Simulation summary

Calculations on NbGaGe (No. 63) with r²SCAN yield a formation energy of -0.35 eV/atom.

With HSE06+D3, we obtain for W4Mo5Se20S10 (No. 5) a formation energy of -0.54 eV/atom.

With HSE, we obtain for V2O5 (vanadium(V) oxide) (No. 129) a formation energy of -2.35 eV/atom. In experiments on V2O5 (Pmmn), the formation enthalpy is -373 kcal/mol, or -2.31 eV/atom (298 K).

With r²SCAN, we obtain for KCuNpS3 (No. 63) a formation energy of -1.55 eV/atom.

Calculations on Ba2NbO4 (I4/mmm) with r²SCAN yield a formation energy of -3.02 eV/atom.

With r²SCAN, we obtain for RbF (P63/mmc) a formation energy of -2.81 eV/atom. Measurements on RbF (Fm-3m) find a formation enthalpy of -133.23 kcal/mol (298 K).

Calculations on Y2HfTa2Ge4 (P21/c) with r²SCAN yield a formation energy of -0.75 eV/atom.

Calculations on K3SbO (P-1) with r2SCAN+rVV10 yield a formation energy of -1.08 eV/atom.

With r²SCAN, we obtain for CdTiO3 (cadmium titanium oxide) (No. 161) a formation energy of -2.52 eV/atom. Experiment gives CdTiO3 (α) a formation enthalpy of -294.42 kcal/mol (298 K).

With r²SCAN, we obtain for V2SiO4 (No. 227) a formation energy of -2.63 eV/atom.

Calculations on Ti14V8SiCH3Se42 (No. 143) with r2SCAN+rVV10 yield a formation energy of -1.06 eV/atom.

With vdW-DF-cx, we obtain for Ca2NdN2Cl (P-3m1) a formation energy of -1.69 eV/atom.

With PBE0, we obtain for AlIrTa2O8 (No. 35) a formation energy of -2.52 eV/atom.

With r²SCAN, we obtain for Cu2MgSnTe4 (No. 82) a formation energy of -0.38 eV/atom.

Calculations on Ga7RhTi8O28 (No. 1) with r²SCAN yield a formation energy of -2.56 eV/atom.

Calculations on Ti2CuHg (No. 99) with r²SCAN yield a formation energy of -0.12 eV/atom.

Calculations on La2HgO2 (No. 139) with r²SCAN yield a formation energy of -2.67 eV/atom.

Calculations on Pt11Ge6 (No. 38) with r²SCAN yield a formation energy of -0.38 eV/atom.

With r2SCAN+rVV10, we obtain for La2Ti3O9 (No. 12) a formation energy of -3.60 eV/atom.

With r²SCAN, we obtain for Ir2Cu3 (No. 164) a formation energy of 0.06 eV/atom.

Calculations on CoNi3H4 (Pm-3m) with r²SCAN yield a formation energy of 0.05 eV/atom.

With HSE, we obtain for Ra2CaH2O2 (No. 139) a formation energy of -1.69 eV/atom.

Calculations on Sr2MgMoO6 (strontium magnesium molybdate) (No. 87) with r²SCAN yield a formation energy of -2.90 eV/atom.

Calculations on MgHfNb7C6As4 (No. 6) with r²SCAN yield a formation energy of -0.62 eV/atom.